Formula, Symmetry, Case, Functional, Result
Zr3HfO8, "Pmm2, no. 25", -, PBE, longest distance from Hf to its first shell of neighbours 2.072 Å
HfErC4, "Pmmm, no. 47", under biaxial strain of +1% in the (010) plane, PBEsol, longest distance from Hf to its first shell of neighbours 2.393 Å; strain normal to the (010) plane -0.554 %
SnHf2GeO8, "Immm, no. 71", under biaxial strain of +1% in the (100) plane, r2SCAN, longest distance from Hf to its first shell of neighbours 2.120 Å; strain normal to the (100) plane -0.598 %
ZrHfO4, "Pmmn, no. 59", -, PBEsol, longest distance from Hf to its first shell of neighbours 2.062 Å
SnZr4Hf3, "Pmm2, no. 25", -, PBE, longest distance from Hf to its first shell of neighbours 3.251 Å
HfO2, "Pca21, no. 29", under biaxial strain of +2.4% in the (001) plane, PBEsol, longest distance from Hf to its first shell of neighbours 2.305 Å; strain normal to the (001) plane -1.376 %
VZr2HfN4, "Pmm2, no. 25", -2.4% [010] uniaxial strain, PBE, longest distance from Hf to its first shell of neighbours 2.262 Å; mean transverse strain 0.446 %
HfTaNb2N4, P2/m, at 2.5 GPa, r2SCAN, longest distance from Hf to its first shell of neighbours 2.193 Å; change in volume -0.797 %
PtHfSe4, "P2/m, no. 10", under biaxial strain of -2% in the (100) plane, PBE+D3(BJ), longest distance from Hf to its first shell of neighbours 2.653 Å; strain normal to the (100) plane 1.784 %
TiHfN, "Pmn21, no. 31", +2.4% [010] uniaxial strain, PBE, longest distance from Hf to its first shell of neighbours 2.253 Å; mean transverse strain -0.924 %
SnHfZrPb3O9, "Pm, no. 6", +1% [100] uniaxial strain, PBEsol, longest distance from Hf to its first shell of neighbours 2.199 Å; mean transverse strain -0.246 %
ZrHfN, "Pm, no. 6", -, r2SCAN, longest distance from Hf to its first shell of neighbours 2.240 Å
Ti2ZrHf2N5, "Imm2, no. 44", under biaxial strain of +1% in the (001) plane, PBEsol, longest distance from Hf to its first shell of neighbours 2.235 Å; strain normal to the (001) plane -0.678 %
Nb2VHfN4, "P2/m, no. 10", under biaxial strain of -0.8% in the (100) plane, LDA, longest distance from Hf to its first shell of neighbours 2.161 Å; strain normal to the (100) plane 0.888 %
HfCdCu2O4, "C2/m, no. 12", under biaxial strain of +3% in the (001) plane, PBE, longest distance from Hf to its first shell of neighbours 2.160 Å; strain normal to the (001) plane -3.760 %
V2Zr4HfN7, "Cm, no. 8", under biaxial strain of +1% in the (001) plane, PBEsol, longest distance from Hf to its first shell of neighbours 2.328 Å; strain normal to the (001) plane -0.625 %
Ti2NbHfSi4, "Pmmm, no. 47", at 7.5 GPa, PBEsol, longest distance from Hf to its first shell of neighbours 2.859 Å; change in volume -4.793 %
perovskite HfCaO3, -, under biaxial strain of +0.5% in the (100) plane, LDA, longest distance from Hf to its first shell of neighbours 2.067 Å; strain normal to the (100) plane -0.341 %
ZrHf2SiSe8, "Amm2, no. 38", at 1.5 GPa, PBE+D3(BJ), longest distance from Hf to its first shell of neighbours 2.757 Å; change in volume -4.312 %
Zr3HfS2Se6, "Pm, no. 6", +1.5% [010] uniaxial strain, PBE+D3(BJ), longest distance from Hf to its first shell of neighbours 2.694 Å; mean transverse strain -0.266 %
Hf3Ni2Si3, Cmcm, -, PBEsol, longest distance from Hf to its first shell of neighbours 3.389 Å
WHfO4, "Pmn21, no. 31", under biaxial strain of +2.4% in the (001) plane, PBE, longest distance from Hf to its first shell of neighbours 2.140 Å; strain normal to the (001) plane -3.212 %
VHfO4, "Cmmm, no. 65", at 2 GPa, PBEsol, longest distance from Hf to its first shell of neighbours 2.073 Å; change in volume -0.844 %
HfTi3N4, C2/m, +2.4% biaxial strain in the (100) plane, PBEsol, longest distance from Hf to its first shell of neighbours 2.296 Å; strain normal to the (100) plane -1.706 %